Relaxed structures from a DFT study of Ga at the coincidence interface of Cu(111) with Ta-terminated WC-type TaN(0001)

They can include metastable forms and reference structures, such as a clean host or a free molecule. Learned potentials proposed many of the starting structures, and made any amorphous part.

A slab (Cu84GaN27Ta36), relaxed in r2SCAN with the first 30 atoms held:
148
Lattice="7.5849 4.3791 0 -7.5849 4.3791 0 0 0 36.35" pbc="T T F"
N 2.486 1.462 13.709
N -0.051 2.927 13.709
N 5.006 2.927 13.709
N -2.579 4.377 13.709
N 2.478 4.377 13.709
N 7.534 4.377 13.709
N -0.042 5.842 13.709
N 5.014 5.842 13.709
N 2.478 7.306 13.709
Ta -0.865 1.463 15.178
Ta -3.431 2.9 15.178
Ta 1.625 2.899 15.178
Ta -5.961 4.404 15.178
Ta -0.904 4.404 15.178
Ta 4.153 4.404 15.178
Ta -3.393 5.842 15.178
Ta 1.663 5.842 15.178
Ta -0.903 7.279 15.178
Cu -1.906 1.466 17.493
Cu 0.795 1.462 17.453
Cu -5.442 3.501 17.493
Cu -0.385 3.501 17.493
Cu 4.671 3.501 17.493
Cu -2.908 3.8 17.493
Cu 2.148 3.8 17.493
Cu -4.435 5.845 17.493
Cu -1.733 5.841 17.453
Cu 0.622 5.845 17.493
Cu 3.323 5.841 17.453
Cu -0.38 8.179 17.493
Ga -4.262 4.383 4.454
Ta -0.895 1.455 6.505
Ta -3.395 2.88 6.485
Ta 1.631 2.933 6.497
Ta -5.996 4.382 6.485
Ta -0.878 4.382 6.498
Ta 4.174 4.382 6.505
Ta 1.631 5.831 6.498
Ta -3.395 5.884 6.485
Ta -0.895 7.308 6.505
N 2.476 1.47 7.958
N -0.047 2.924 7.968
N 5.014 2.932 7.972
N -2.568 4.382 7.957
N 2.479 4.382 7.968
N 7.526 4.382 7.972
N -0.047 5.84 7.968
N 5.014 5.832 7.971
N 2.476 7.295 7.957
Ta -0.89 1.463 9.392
Ta -3.42 2.925 9.382
Ta 1.638 2.922 9.388
Ta -5.944 4.382 9.382
Ta -0.891 4.382 9.388
Ta 4.165 4.382 9.392
Ta -3.42 5.839 9.382
Ta 1.638 5.842 9.388
Ta -0.89 7.3 9.392
N 2.482 1.461 10.834
N -0.047 2.923 10.837
N 5.008 2.921 10.836
N -2.578 4.382 10.834
N 2.48 4.381 10.837
N 7.538 4.382 10.836
N -0.047 5.841 10.837
N 5.008 5.843 10.836
N 2.481 7.303 10.834
Ta -0.891 1.462 12.285
Ta -3.419 2.922 12.283
Ta 1.638 2.922 12.284
Ta -5.947 4.381 12.283
Ta -0.89 4.381 12.284
Ta 4.166 4.381 12.285
Ta -3.419 5.841 12.283
Ta 1.638 5.841 12.284
Ta -0.89 7.301 12.285
Cu -0.487 0.766 19.571
Cu -4.225 2.912 19.571
Cu -1.737 2.919 19.564
Cu 0.831 2.912 19.571
Cu 3.32 2.919 19.564
Cu -5.554 5.077 19.571
Cu -3.016 5.146 19.571
Cu -0.497 5.077 19.571
Cu 2.041 5.146 19.571
Cu 4.559 5.077 19.571
Cu -1.697 7.291 19.571
Cu 0.791 7.298 19.564
Cu -3 2.179 21.637
Cu -0.473 2.193 21.637
Cu 2.056 2.179 21.637
Cu -6.806 4.373 21.637
Cu -4.27 4.376 21.633
Cu -1.749 4.373 21.637
Cu 0.787 4.376 21.633
Cu 3.307 4.373 21.637
Cu 5.843 4.376 21.633
Cu -3.002 6.572 21.637
Cu -0.472 6.558 21.637
Cu 2.055 6.572 21.637
Cu -1.743 1.452 23.701
Cu 0.784 1.453 23.7
Cu -5.537 3.644 23.702
Cu -3.01 3.642 23.702
Cu -0.48 3.644 23.702
Cu 2.047 3.642 23.702
Cu 4.576 3.644 23.702
Cu -4.271 5.831 23.701
Cu -1.744 5.832 23.7
Cu 0.785 5.832 23.701
Cu 3.312 5.832 23.7
Cu -0.481 8.021 23.702
Cu -0.481 0.722 25.766
Cu -4.274 2.911 25.767
Cu -1.746 2.911 25.766
Cu 0.782 2.911 25.767
Cu 3.311 2.911 25.766
Cu -5.538 5.101 25.767
Cu -3.01 5.101 25.766
Cu -0.482 5.101 25.767
Cu 2.047 5.101 25.766
Cu 4.575 5.101 25.767
Cu -1.746 7.29 25.767
Cu 0.783 7.29 25.766
Cu -3.009 2.182 27.826
Cu -0.48 2.181 27.826
Cu 2.048 2.182 27.826
Cu -6.801 4.371 27.826
Cu -4.273 4.371 27.825
Cu -1.744 4.371 27.826
Cu 0.784 4.372 27.825
Cu 3.312 4.371 27.826
Cu 5.84 4.372 27.825
Cu -3.008 6.56 27.826
Cu -0.48 6.561 27.826
Cu 2.048 6.56 27.826
Cu -1.746 1.45 29.867
Cu 0.782 1.45 29.868
Cu -5.538 3.64 29.867
Cu -3.011 3.64 29.866
Cu -0.482 3.64 29.867
Cu 2.046 3.64 29.866
Cu 4.575 3.64 29.867
Cu -4.274 5.83 29.867
Cu -1.746 5.829 29.868
Cu 0.782 5.83 29.867
Cu 3.311 5.829 29.868
Cu -0.482 8.019 29.866

A slab (Cu84GaN27Ta36), relaxed in r2SCAN with the first 30 atoms held:
148
Lattice="7.5849 4.3791 0 -7.5849 4.3791 0 0 0 36.35" pbc="T T F"
N 2.486 1.462 13.709
N -0.051 2.927 13.709
N 5.006 2.927 13.709
N -2.579 4.377 13.709
N 2.478 4.377 13.709
N 7.534 4.377 13.709
N -0.042 5.842 13.709
N 5.014 5.842 13.709
N 2.478 7.306 13.709
Ta -0.865 1.463 15.178
Ta -3.431 2.9 15.178
Ta 1.625 2.899 15.178
Ta -5.961 4.404 15.178
Ta -0.904 4.404 15.178
Ta 4.153 4.404 15.178
Ta -3.393 5.842 15.178
Ta 1.663 5.842 15.178
Ta -0.903 7.279 15.178
Cu -1.906 1.466 17.493
Cu 0.795 1.462 17.453
Cu -5.442 3.501 17.493
Cu -0.385 3.501 17.493
Cu 4.671 3.501 17.493
Cu -2.908 3.8 17.493
Cu 2.148 3.8 17.493
Cu -4.435 5.845 17.493
Cu -1.733 5.841 17.453
Cu 0.622 5.845 17.493
Cu 3.323 5.841 17.453
Cu -0.38 8.179 17.493
Ga 0.793 7.304 4.454
Ta -0.897 1.474 6.497
Ta -3.407 2.922 6.498
Ta 1.646 2.922 6.505
Ta -5.923 4.424 6.485
Ta -0.897 4.371 6.498
Ta 4.162 4.375 6.505
Ta -3.423 5.849 6.505
Ta 1.661 5.8 6.484
Ta -0.939 7.302 6.485
N 2.486 1.473 7.972
N -0.05 2.923 7.968
N 4.997 2.923 7.972
N -2.576 4.381 7.968
N 2.485 4.373 7.971
N 7.532 4.39 7.958
N -0.052 5.836 7.957
N 5.009 5.844 7.968
N 2.488 7.302 7.957
Ta -0.891 1.463 9.388
Ta -3.42 2.923 9.388
Ta 1.636 2.923 9.392
Ta -5.949 4.38 9.382
Ta -0.891 4.383 9.388
Ta 4.166 4.383 9.392
Ta -3.419 5.841 9.392
Ta 1.636 5.844 9.382
Ta -0.888 7.302 9.382
N 2.48 1.462 10.836
N -0.049 2.923 10.837
N 5.01 2.923 10.836
N -2.576 4.381 10.837
N 2.479 4.383 10.836
N 7.537 4.381 10.834
N -0.047 5.843 10.834
N 5.009 5.843 10.837
N 2.479 7.302 10.834
Ta -0.891 1.462 12.284
Ta -3.419 2.922 12.284
Ta 1.638 2.922 12.285
Ta -5.947 4.381 12.283
Ta -0.89 4.382 12.284
Ta 4.166 4.381 12.285
Ta -3.419 5.841 12.285
Ta 1.637 5.842 12.283
Ta -0.89 7.302 12.283
Cu -0.482 0.77 19.57
Cu -4.22 2.916 19.57
Cu -1.732 2.923 19.563
Cu 0.836 2.916 19.57
Cu 3.324 2.923 19.563
Cu -5.549 5.081 19.571
Cu -3.011 5.15 19.57
Cu -0.493 5.081 19.571
Cu 2.046 5.15 19.57
Cu 4.564 5.081 19.571
Cu -1.692 7.295 19.57
Cu 0.796 7.302 19.563
Cu -2.991 2.186 21.636
Cu -0.464 2.2 21.636
Cu 2.065 2.186 21.636
Cu -6.797 4.38 21.636
Cu -4.261 4.383 21.632
Cu -1.741 4.38 21.636
Cu 0.796 4.383 21.632
Cu 3.316 4.38 21.636
Cu 5.852 4.383 21.631
Cu -2.993 6.579 21.635
Cu -0.463 6.565 21.636
Cu 2.064 6.579 21.635
Cu -1.73 1.462 23.7
Cu 0.797 1.462 23.698
Cu -5.524 3.654 23.701
Cu -2.997 3.651 23.7
Cu -0.468 3.654 23.701
Cu 2.059 3.651 23.7
Cu 4.589 3.654 23.701
Cu -4.259 5.841 23.7
Cu -1.732 5.842 23.698
Cu 0.798 5.841 23.7
Cu 3.325 5.842 23.698
Cu -0.469 8.03 23.7
Cu -0.466 0.734 25.764
Cu -4.259 2.923 25.765
Cu -1.73 2.923 25.764
Cu 0.798 2.923 25.765
Cu 3.326 2.923 25.764
Cu -5.523 5.113 25.765
Cu -2.994 5.113 25.764
Cu -0.466 5.113 25.765
Cu 2.063 5.113 25.764
Cu 4.59 5.113 25.765
Cu -1.73 7.302 25.765
Cu 0.798 7.302 25.764
Cu -2.991 2.195 27.824
Cu -0.462 2.195 27.824
Cu 2.066 2.195 27.824
Cu -6.783 4.384 27.823
Cu -4.255 4.385 27.823
Cu -1.727 4.384 27.823
Cu 0.802 4.385 27.823
Cu 3.33 4.384 27.823
Cu 5.858 4.385 27.823
Cu -2.99 6.574 27.824
Cu -0.463 6.574 27.824
Cu 2.066 6.574 27.824
Cu -1.727 1.465 29.864
Cu 0.801 1.464 29.865
Cu -5.52 3.654 29.864
Cu -2.992 3.654 29.864
Cu -0.463 3.654 29.864
Cu 2.065 3.654 29.864
Cu 4.594 3.654 29.864
Cu -4.256 5.844 29.864
Cu -1.727 5.844 29.865
Cu 0.801 5.844 29.864
Cu 3.329 5.844 29.865
Cu -0.464 8.034 29.864

A slab (Cu83GaN27Ta36), relaxed in r2SCAN with the first 30 atoms held:
147
Lattice="7.5849 4.3791 0 -7.5849 4.3791 0 0 0 36.35" pbc="T T F"
N 2.486 1.462 13.709
N -0.051 2.927 13.709
N 5.006 2.927 13.709
N -2.579 4.377 13.709
N 2.478 4.377 13.709
N 7.534 4.377 13.709
N -0.042 5.842 13.709
N 5.014 5.842 13.709
N 2.478 7.306 13.709
Ta -0.865 1.463 15.178
Ta -3.431 2.9 15.178
Ta 1.625 2.899 15.178
Ta -5.961 4.404 15.178
Ta -0.904 4.404 15.178
Ta 4.153 4.404 15.178
Ta -3.393 5.842 15.178
Ta 1.663 5.842 15.178
Ta -0.903 7.279 15.178
Cu -1.906 1.466 17.493
Cu 0.795 1.462 17.453
Cu -5.442 3.501 17.493
Cu -0.385 3.501 17.493
Cu 4.671 3.501 17.493
Cu -2.908 3.8 17.493
Cu 2.148 3.8 17.493
Cu -4.435 5.845 17.493
Cu -1.733 5.841 17.453
Cu 0.622 5.845 17.493
Cu 3.323 5.841 17.453
Cu -0.38 8.179 17.493
Ta -0.89 1.463 6.499
Ta -3.418 2.922 6.5
Ta 1.638 2.922 6.499
Ta -5.947 4.381 6.499
Ta -0.891 4.382 6.499
Ta 4.166 4.381 6.499
Ta -3.419 5.841 6.499
Ta 1.638 5.842 6.5
Ta -0.891 7.302 6.5
N 2.48 1.462 7.971
N -0.048 2.923 7.971
N 5.008 2.922 7.971
N -2.576 4.382 7.971
N 2.48 4.382 7.971
N 7.537 4.382 7.971
N -0.048 5.842 7.971
N 5.009 5.841 7.971
N 2.481 7.302 7.971
Ta -0.89 1.463 9.386
Ta -3.418 2.922 9.386
Ta 1.638 2.922 9.386
Ta -5.947 4.382 9.386
Ta -0.89 4.382 9.386
Ta 4.166 4.382 9.386
Ta -3.419 5.841 9.386
Ta 1.638 5.842 9.386
Ta -0.891 7.302 9.386
N 2.481 1.462 10.837
N -0.048 2.923 10.837
N 5.008 2.922 10.837
N -2.576 4.382 10.837
N 2.48 4.381 10.837
N 7.537 4.382 10.837
N -0.047 5.842 10.837
N 5.009 5.841 10.837
N 2.481 7.302 10.837
Ta -0.891 1.462 12.284
Ta -3.418 2.922 12.284
Ta 1.638 2.922 12.284
Ta -5.947 4.381 12.284
Ta -0.89 4.381 12.284
Ta 4.166 4.381 12.284
Ta -3.419 5.841 12.284
Ta 1.638 5.842 12.284
Ta -0.891 7.301 12.284
Cu -0.481 0.771 19.571
Cu -4.22 2.917 19.57
Cu -1.732 2.923 19.564
Cu 0.837 2.917 19.571
Cu 3.326 2.924 19.564
Cu -5.548 5.082 19.572
Cu -0.492 5.081 19.571
Cu 4.565 5.081 19.571
Cu -3.01 5.151 19.57
Cu 2.047 5.15 19.57
Cu -1.691 7.297 19.571
Cu 0.798 7.302 19.564
Cu -2.991 2.187 21.637
Cu -0.463 2.201 21.636
Cu 2.068 2.188 21.636
Cu -6.795 4.38 21.637
Cu -4.259 4.384 21.632
Cu -1.739 4.382 21.637
Cu 0.797 4.384 21.632
Cu 3.318 4.382 21.637
Cu 5.854 4.384 21.632
Cu -2.99 6.58 21.636
Cu -0.462 6.566 21.637
Cu 2.066 6.579 21.636
Cu -1.728 1.465 23.7
Cu 0.8 1.464 23.696
Cu -5.521 3.654 23.701
Cu -2.996 3.654 23.701
Cu -0.466 3.656 23.701
Cu 2.063 3.654 23.701
Cu 4.594 3.657 23.701
Cu -4.255 5.844 23.7
Cu -1.729 5.844 23.703
Cu 0.801 5.841 23.7
Cu 3.328 5.843 23.703
Cu -0.466 8.031 23.701
Cu -0.465 0.734 25.761
Cu -4.258 2.924 25.771
Cu -1.733 2.926 25.764
Cu 0.799 2.925 25.76
Cu 3.333 2.926 25.764
Cu -5.52 5.113 25.761
Cu -2.993 5.114 25.77
Cu -0.466 5.113 25.77
Cu 2.065 5.113 25.77
Cu 4.592 5.115 25.771
Cu -1.727 7.303 25.771
Cu 0.8 7.297 25.763
Cu -2.985 2.196 27.832
Cu -0.455 2.194 27.817
Cu 2.065 2.195 27.817
Cu -6.78 4.39 27.817
Cu -4.254 4.387 27.825
Cu -1.722 4.384 27.832
Cu 0.804 4.384 27.825
Cu 3.331 4.383 27.831
Cu 5.863 4.388 27.825
Cu -2.991 6.574 27.832
Cu -0.459 6.579 27.832
Cu 2.068 6.578 27.832
Cu -1.726 1.466 29.881
Cu -5.514 3.654 29.881
Cu -2.988 3.656 29.867
Cu -0.459 3.658 29.881
Cu 2.069 3.658 29.88
Cu 4.597 3.655 29.867
Cu -4.25 5.845 29.881
Cu -1.724 5.845 29.87
Cu 0.805 5.846 29.867
Cu 3.333 5.845 29.87
Cu -0.461 8.033 29.88
Ga 0.803 1.466 30.086

A slab (Cu83GaN27Ta36), relaxed in r2SCAN with the first 30 atoms held:
147
Lattice="7.5849 4.3791 0 -7.5849 4.3791 0 0 0 36.35" pbc="T T F"
N 2.486 1.462 13.709
N -0.051 2.927 13.709
N 5.006 2.927 13.709
N -2.579 4.377 13.709
N 2.478 4.377 13.709
N 7.534 4.377 13.709
N -0.042 5.842 13.709
N 5.014 5.842 13.709
N 2.478 7.306 13.709
Ta -0.865 1.463 15.178
Ta -3.431 2.9 15.178
Ta 1.625 2.899 15.178
Ta -5.961 4.404 15.178
Ta -0.904 4.404 15.178
Ta 4.153 4.404 15.178
Ta -3.393 5.842 15.178
Ta 1.663 5.842 15.178
Ta -0.903 7.279 15.178
Cu -1.906 1.466 17.493
Cu 0.795 1.462 17.453
Cu -5.442 3.501 17.493
Cu -0.385 3.501 17.493
Cu 4.671 3.501 17.493
Cu -2.908 3.8 17.493
Cu 2.148 3.8 17.493
Cu -4.435 5.845 17.493
Cu -1.733 5.841 17.453
Cu 0.622 5.845 17.493
Cu 3.323 5.841 17.453
Cu -0.38 8.179 17.493
Ga 0.795 1.463 4.454
Ta -0.939 1.462 6.485
Ta -3.423 2.915 6.505
Ta 1.662 2.964 6.485
Ta -5.923 4.34 6.485
Ta -0.897 4.393 6.497
Ta 4.162 4.389 6.505
Ta -3.406 5.842 6.498
Ta 1.646 5.841 6.505
Ta -0.897 7.29 6.498
N 2.488 1.462 7.957
N -0.052 2.929 7.958
N 5.009 2.921 7.968
N -2.575 4.383 7.968
N 2.486 4.391 7.972
N 7.533 4.375 7.957
N -0.05 5.842 7.968
N 4.998 5.842 7.972
N 2.486 7.292 7.971
Ta -0.888 1.462 9.382
Ta -3.418 2.923 9.392
Ta 1.636 2.92 9.382
Ta -5.949 4.384 9.382
Ta -0.89 4.381 9.388
Ta 4.167 4.381 9.392
Ta -3.419 5.841 9.388
Ta 1.637 5.841 9.392
Ta -0.89 7.301 9.388
N 2.479 1.462 10.834
N -0.047 2.921 10.834
N 5.009 2.921 10.837
N -2.576 4.382 10.837
N 2.48 4.38 10.836
N 7.538 4.383 10.834
N -0.048 5.841 10.837
N 5.011 5.841 10.836
N 2.48 7.303 10.836
Ta -0.891 1.462 12.283
Ta -3.419 2.922 12.285
Ta 1.638 2.922 12.283
Ta -5.947 4.381 12.283
Ta -0.89 4.381 12.284
Ta 4.166 4.381 12.285
Ta -3.419 5.841 12.284
Ta 1.637 5.841 12.285
Ta -0.89 7.302 12.284
Cu -0.483 0.77 19.572
Cu -4.221 2.915 19.57
Cu -1.732 2.922 19.564
Cu 0.835 2.916 19.572
Cu 3.324 2.922 19.565
Cu -5.549 5.08 19.572
Cu -3.011 5.148 19.57
Cu -0.492 5.081 19.571
Cu 2.045 5.149 19.57
Cu 4.564 5.08 19.571
Cu -1.693 7.294 19.57
Cu 0.796 7.302 19.564
Cu -2.991 2.185 21.636
Cu -0.464 2.199 21.639
Cu 2.064 2.185 21.64
Cu -6.797 4.38 21.64
Cu -4.261 4.382 21.634
Cu -1.739 4.379 21.637
Cu 0.795 4.383 21.634
Cu 3.314 4.38 21.637
Cu 5.851 4.382 21.633
Cu -2.994 6.577 21.636
Cu -0.464 6.566 21.637
Cu 2.064 6.58 21.636
Cu -1.73 1.46 23.703
Cu 0.796 1.462 23.708
Cu -2.995 3.649 23.699
Cu -5.524 3.655 23.704
Cu -0.466 3.654 23.705
Cu 2.057 3.651 23.704
Cu 4.585 3.651 23.699
Cu -4.26 5.84 23.703
Cu -1.733 5.842 23.698
Cu 0.798 5.844 23.698
Cu 3.324 5.841 23.698
Cu -0.471 8.032 23.704
Cu -0.463 0.735 25.776
Cu -4.255 2.925 25.763
Cu -1.723 2.919 25.765
Cu 0.798 2.921 25.777
Cu 3.321 2.92 25.766
Cu -5.524 5.114 25.777
Cu -2.993 5.109 25.762
Cu -0.463 5.116 25.762
Cu 2.06 5.116 25.762
Cu 4.59 5.109 25.762
Cu -1.734 7.304 25.763
Cu 0.798 7.31 25.765
Cu -2.99 2.195 27.812
Cu -4.265 4.389 27.822
Cu -1.728 4.38 27.812
Cu 0.8 4.375 27.822
Cu 3.328 4.381 27.812
Cu 5.865 4.389 27.822
Cu -2.995 6.574 27.813
Cu -0.463 6.576 27.812
Cu 2.062 6.575 27.812
Cu -0.444 2.183 27.862
Cu 2.044 2.183 27.861
Cu -6.784 4.407 27.861
Cu -1.753 1.463 29.833
Cu -5.508 3.633 29.834
Cu -0.476 3.675 29.834
Cu 2.073 3.675 29.833
Cu -4.234 5.841 29.833
Cu -0.479 8.012 29.833
Cu -2.991 3.652 29.861
Cu 4.589 3.652 29.86
Cu -1.73 5.843 29.868
Cu 0.799 5.846 29.861
Cu 3.327 5.843 29.868
